First-principles data

Q: What does r²SCAN+rVV10 give for a hexagonal wurtzite Al0.67Sc0.33N(0001) slab between the Ir-terminated (001) surfaces of two IrAl electrodes shorted together (8 cation planes thick, ordered alloy with zigzag chains of the rarer cation, CsCl-type IrAl strained to fit the film, abrupt single-domain model, at the interface that the polarization points toward) (remark: not checked against measurements; the electrode is strained by up to 5.7%)?
A: The areal density of Sc(film)–Ir(electrode) contacts is 13.3 per nm², the minimum distance between Sc in the film and Ir in the electrode is 2.59 angstrom, the average contact length d_avg from scandium in the film to iridium in the electrode is 2.99 angstrom, the areal density of Sc(film)–Al(electrode) contacts is 1.2 per nm², the minimum distance between Sc in the film and Al in the electrode is 3.45 angstrom and the average contact length d_avg from scandium in the film to aluminum in the electrode is 3.45 angstrom.